Al$_{2}$O$_{3}$ on (0001) Al$_{0.25}$Ga$_{0.75}$N, N atom (bonded to 3 Al at 1.77 to 1.82 Å; 0.2 Å from the defect's centre; 1.0 Å into the amorphous Al2O3 from the interface at the N face (000-1) of Al0.25Ga0.75N) at an O vacancy (charge 0; 1.1 Å into the amorphous Al2O3 from the interface at the N face (000-1) of Al0.25Ga0.75N) in a stack; HSE (remark: one small model of the interface; the glass has partly ordered; atoms move off their sites); intrinsic-atomic-orbital (IAO) charge of N (ground state) -1.15 e
Hf$_{4}$CuSi$_{4}$ (C2/m), r2SCAN-optimized geometry with lattice parameters b < c < a; LAK + Boltzmann transport with a constant mean free path (remark: the same calculation in r2SCAN missed its lab check); ordinary weak-field Hall coefficient at 295 K (negative if electron-like) (averaged over directions) 6.37 ×10⁻¹⁰ m³/C
SiMeCl3 adsorbed on Ru(0001), with a quarter layer of O in hcp hollows (2×2), 0.99 intact molecules per nm²; rev-vdW-DF2 (remark: at best metastable, as a reacted form is lower in r2SCAN+rVV10); shortest bond from adsorbate Cl to surface Ru 2.60 Å
a-InGaO (In:Ga = 1:5), O atom (neighbours Ga at 1.83 Å (which has 4 O), Ga at 2.01 Å (5 O), In at 2.24 Å (5 O); 3.27 Å from the defect) at an O vacancy (charge 0; the missing O was bonded to 2 In and 2 Ga; nearest metals In at 2.0 Å, In at 2.0 Å, Ga at 2.1 Å, Ga at 2.5 Å and Ga at 3.1 Å); r2SCAN ΔSCF (remark: not checked against measurements; a learned potential made the glass); core-level O 1s binding-energy shift (relative to its element's mean in the defect-free film) -0.61 eV
CoSi (P2$_{1}$3), fluorine interstitial defect ($\mathrm{F_{i}}$), HF/H$_{2}$ atmosphere at 1 bar per gas, in the absence of compound formation; r2SCAN+rVV10 on rescaled r2SCAN geometries (remark: not checked against measurements); log10 of the solubility in F atoms per host atom (100 °C) -80.3; log10 of the solubility in F atoms per host atom (400 °C) -46.6; log10 of the solubility in F atoms per host atom (800 °C) -30.9
4H-SiC (P6$_{3}$mc), substitutional iridium impurity at the carbon site (IrC), 4H, C(k) site, q = +1, defect concentration 1×10²⁰ cm⁻³, free-carrier scattering neglected; r2SCAN + T-matrix and Boltzmann transport (remark: this method missed its lab check on dopants that give free carriers); mean phonon-defect scattering rate from the mass change alone (2 THz) 4.9 ns⁻¹; mean phonon-defect scattering rate from the mass change alone (3 THz) 64 ns⁻¹; mean phonon-defect scattering rate from the mass change alone (4 THz) 810 ns⁻¹; mean phonon-defect scattering rate from the mass change alone (6 THz) 140 ns⁻¹; mean phonon-defect scattering rate from the mass change alone (8 THz) 63 ns⁻¹; mean phonon-defect scattering rate from the mass change alone (12 THz) 80 ns⁻¹
amorphous Al2O3 with 7.2 OH per nm², carrying the product of MoCl5 → MoCl4* + Cl* (with one of the surface's O pulled off it and onto the Mo in the product's settled form, so that the unit has no bond to the surface), reaction MoOCl4* + H2 → MoHCl4(OH)*, 1.11 nm² slab cell, gas phase at 10 Pa; transition-state theory on rev-vdW-DF2//r2SCAN+rVV10 (remark: not checked against measurements; one patch of a glass that a learned potential made; the precursor's own reaction is doubtful; the product can fall back, so it assumes a further step that takes 1 s; the slab has a lower form; with estimated vibrations); log10 of the net rate per site in s⁻¹, ignoring competing reactions (150 °C) -23.0; log10 of the net rate per site in s⁻¹, ignoring competing reactions (250 °C) -20.8; log10 of the net rate per site in s⁻¹, ignoring competing reactions (350 °C) -19.3; log10 of the net rate per site in s⁻¹, ignoring competing reactions (450 °C) -18.3
GaAs, substitutional strontium impurity at the gallium site (SrGa); DD-RSH-CAM (remark: a lower state may be missing; this method missed its lab check on levels); zero phonon line (electron capture at charge 0) 0.98 eV; relaxation energy (electron capture at charge 0) 0.42 eV; mean phonon energy (electron capture at charge 0) 17 meV; lower bound on the Huang Rhys factor (electron capture at charge 0) 25.6; classical barrier to nonradiative capture (electron capture at charge 0) 0.19 eV; emission peak if radiative (electron capture at charge 0) 0.56 eV
gas-phase dissociative ionization e⁻ + Fe(C2Me2)(CO)3 → Fe(C2Me2)(CO)2 + CO⁺ + 2 e⁻, C2Me2: 2-butyne; r2SCAN-D4//ωB97X-D3(BJ) (remark: not checked against measurements; the double hybrid and the other functionals disagree); thermochemical threshold energy at 0 K 15.72 eV
rutile MgF2 (P42/mnm), S on F's site; r2SCAN with HSE06 band edges (remark: an unsure finite-size correction; a charge may not be stable; the host's gap may be too narrow; this method missed its lab check); transition level above valence band (+2/+1) 2.81 eV; transition level below conduction band (+2/+1) 6.66 eV
the reaction SiClCH2CHCH2* → SiCH2CHCH2* + Cl* on Ni/Si-terminated NiSi(111); harmonic transition-state theory on rev-vdW-DF2 (remark: this method missed its lab check on barriers; the surface itself rearranges); log10 of the forward rate constant in s⁻¹ (200 °C) 10.0; log10 of the forward rate constant in s⁻¹ (300 °C) 10.5; log10 of the forward rate constant in s⁻¹ (400 °C) 10.8
amorphous oxide with a metal composition of In:Ga:Zn = 1:3:6, Zn atom (bonded to 3 O at 1.85 to 1.93 Å), quenched sample no. 2, free of defects; HSE06 on r2SCAN geometries (remark: such values missed their lab check; a learned potential made the glass); quadrupole coupling C_Q of ⁶⁷Zn 56.0 MHz
clean Mo(110), reaction tBuCOOH → C5H9O* + O* + H* (in which further bonds part too; tBuCOOH = pivalic acid), 1.12 nm² slab cell, gas phase at 10 Pa; transition-state theory on rev-vdW-DF2//r2SCAN+rVV10 (remark: this method missed its lab check on sticking probabilities; other bonds change too); log10 of the net rate per site in s⁻¹, ignoring competing reactions (150 °C) 4.4; log10 of the net rate per site in s⁻¹, ignoring competing reactions (250 °C) 4.4; log10 of the net rate per site in s⁻¹, ignoring competing reactions (350 °C) 4.3; log10 of the net rate per site in s⁻¹, ignoring competing reactions (450 °C) 4.3
orthorhombic PbZrO$_{3}$, substitutional magnesium impurity at the zirconium site (MgZr); HSE (remark: the host's gap is unsure); transition level above valence band (0/-2) 0.51 eV; transition level below conduction band (0/-2) 3.38 eV
hydroxylated monoclinic ZrO$_{2}$ ($\bar{1}$11) surface with a bridging OH density of 4.5 nm⁻², pyridine adsorbed, 1.33 nm² slab cell, gas phase at 10 Pa; transition-state theory on ωB97M-V//r2SCAN+rVV10 (remark: not checked against measurements; includes a rearrangement of the surface); log10 of the equilibrium fractional coverage by the intact molecule, ignoring reactions (250 °C) -1.7
dissociative electron capture by gaseous MoO$_{2}$ClBr to give MoO$_{2}$Cl⁻ and atomic bromine; B2GP-PLYP-D3(BJ)//ωB97X-D3(BJ) (remark: not checked against measurements; a ground state's spin is unsure); thermochemical threshold energy at 0 K 1.52 eV
2H-WS2 (P63/mmc), Rh on W's site; HSE (remark: less sure for a partly filled d or f shell; a charge may not be stable); transition level above valence band (+1/0) 0.02 eV; transition level below conduction band (+1/0) 1.57 eV
the gas-phase dissociation AsOCl → AsO + Cl; B2GP-PLYP-D3(BJ)//ωB97X-D3(BJ) (remark: not checked against measurements); bond dissociation energy at 0 K 3.36 eV
YMg$_{4}$Cu (Cmmm), crystal structure from r2SCAN, cell edges c, a, b in order of increasing length; PBEsol + Boltzmann transport with a constant mean free path (remark: not checked against measurements); transverse orbital magnetoresistance Δρ/ρ (averaged over three axes, with field times mean free path at 100 T nm) 8.7 %; transverse orbital magnetoresistance Δρ/ρ (averaged over three axes, with field times mean free path at 1000 T nm) 120 %; longitudinal orbital magnetoresistance Δρ/ρ (averaged over three axes, with field times mean free path at 100 T nm) 4.3 %; longitudinal orbital magnetoresistance Δρ/ρ (averaged over three axes, with field times mean free path at 1000 T nm) 38 %
isolated As⁰–Pt⁰ atom pair, lowest-lying state found, measured from the free-atom dissociation limit; scalar-relativistic CCSD(T) (remark: not checked against measurements; lacks spin-orbit coupling, which matters here); interaction energy (1.8 Å apart) -0.313 eV; interaction energy (2 Å apart) -2.961 eV
gas-phase reaction WO → W + O; a collision-limit estimate on ωB97M(2)//PBE0-D3(BJ) (remark: not checked against measurements; spin-orbit coupling is treated only roughly; a ground state's spin is unsure); log10 of an upper bound on the high-pressure rate constant in s⁻¹ (200 °C) -64.0; log10 of an upper bound on the high-pressure rate constant in s⁻¹ (300 °C) -50.0; log10 of an upper bound on the high-pressure rate constant in s⁻¹ (400 °C) -40.2
Pca21 Sr:ZrO$_{2}$ (6.25% Sr on the cation sublattice, 3.12% compensating V_O on the O sublattice, dopants filling adjacent (001) cation planes in sequence), zero stress, Zr$_{30}$Sr$_{2}$O$_{62}$ supercell, single domain, axis 1 ∥ long axis, axis 3 ∥ P (fluorite reference); DFT-LDA (remark: not checked against measurements; functionals disagree widely); piezoelectric constant d33 -2.2 pm/V; piezoelectric constant d33,f of a clamped film (along c) -3.37 pm/V
Ni in place of one Si atom 5.4 Å below the Sc-terminated ScSi(010) surface, axes c < a < b; r2SCAN+rVV10 on rescaled rev-vdW-DF2 geometries (remark: the same calculation in rev-vdW-DF2 missed its lab check on pure metals; run without spin, though it may be magnetic); substitution energy (Ni taken from ferromagnetic solid Ni, Si returned to solid Si) 0.94 eV
gas-phase reaction [GeMe2]2 → 2 GeMe2; a collision-limit estimate on CCSD(T)//PBE0-D3(BJ) (remark: not checked against measurements; a structure keeps a stray imaginary mode); log10 of an upper bound on the high-pressure rate constant in s⁻¹ (200 °C) 0.7; log10 of an upper bound on the high-pressure rate constant in s⁻¹ (300 °C) 3.8; log10 of an upper bound on the high-pressure rate constant in s⁻¹ (400 °C) 5.9
ordered In$_{0.125}$Al$_{0.875}$N (Cm), substitutional manganese impurity at the aluminum site (MnAl), ordered compound, not a random alloy, Wyckoff site 4b, 4 × N at d$_{avg}$ = 1.90 Å; HSE; distance from the Mn atom to its nearest neighbour, N (charge +2) 1.78 Å; displacement of the Mn atom from the lattice site (charge +2) 0.02 Å; distance from the Mn atom to its nearest neighbour, N (charge +1) 1.84 Å; displacement of the Mn atom from the lattice site (charge +1) 0.03 Å; distance from the Mn atom to its nearest neighbour, N (charge 0) 1.91 Å; displacement of the Mn atom from the lattice site (charge 0) 0.02 Å
isolated La⁰–Ta⁰ atom pair, head-on approach along the lowest potential curve found, at the stated c.m. energy; scalar-relativistic r2SCAN (remark: not checked against measurements; r2SCAN's free La atom has a configuration that isn't the lowest in CCSD(T); lacks spin-orbit coupling, which matters here); distance of closest approach (at 1 eV) 1.903 Å; distance of closest approach (at 3 eV) 1.835 Å; distance of closest approach (at 10 eV) 1.693 Å; distance of closest approach (at 30 eV) 1.504 Å; distance of closest approach (at 100 eV) 1.246 Å; distance of closest approach (at 300 eV) 1.001 Å
gas-phase reaction AlI2 → AlI + I; CCSD(T)//PBE0-D3(BJ) (remark: not checked against measurements); bond dissociation enthalpy at 298 K 156.4 kJ/mol
amorphous SiO2 with 4.1 OH per nm², band of the antisymmetric Si-O stretch of O bonded to two Si (one mode per cell) at the reacting site after the step O-H* + SiPh(OMe)3 → O-SiPh(OMe)2* + MeOH, 1.5 nm² cell; rev-vdW-DF2 (remark: not checked against measurements; one small patch, and a learned potential made the glass; the product may have lower forms); infrared intensity (per cell, field normal to the surface) 230 km/mol
elementary step CNH$_{2}$* → CNH* + H* at the Si/Ti-terminated (0001) surface of Ti$_{5}$Si$_{3}$; r2SCAN+rVV10//rev-vdW-DF2 (remark: the same calculation in rev-vdW-DF2 missed its lab check; run without spin, with rev-vdW-DF2's change with spin added; the program warned about an electronic state; the barrier may be too low, as DFT didn't follow the whole path); activation barrier from the adsorbed reactant 0.90 eV
a-InGaZnO$_{4}$ at a low density of 4.75 g/cm³, O atom (bonded to 2 In and 1 Ga; 3.22 Å from the defect) at interstitial H (charge +1; as a hydroxyl; nearest metals Ga at 2.5 Å, Ga at 2.5 Å, Zn at 2.6 Å, In at 2.9 Å and In at 3.2 Å); r²SCAN (remark: such values missed their lab check; a learned potential made the glass; the structure isn't a minimum in HSE06); quadrupole coupling C_Q of ¹⁷O 5.17 MHz; field-gradient asymmetry η 0.71
amorphous In-Ga-Zn oxide (In:Ga:Zn = 5:1:6), O atom (bonded to 2 In and 2 Zn; to 2 In and 3 Zn without the defect; 2.82 Å from the defect) at an O vacancy (charge +2; the missing O was bonded to 2 In and 2 Zn; nearest metals Zn at 1.9 Å, In at 2.2 Å, In at 2.3 Å, Zn at 2.6 Å and Ga at 3.2 Å); HSE06 on r2SCAN geometries (remark: such values missed their lab check; a learned potential made the glass); quadrupole coupling C_Q of ¹⁷O 1.95 MHz
N_O in the Mo(110)/m-HfO$_{2}$(010)/Mo(110) stack, 3-fold Hf-coordinated site in m-HfO$_{2}$, 9.7 Å from the electrode's outermost plane at interface 1, 9.4×10¹³ cm⁻²; HSE (remark: one site in one model); charge state at the electrode's Fermi level -1 e; number of Bader electrons that the electrode gains from the defect -0.27; length of the N atom's shortest bond, to Hf 1.99 Å; Bader charge of the N atom -1.70 e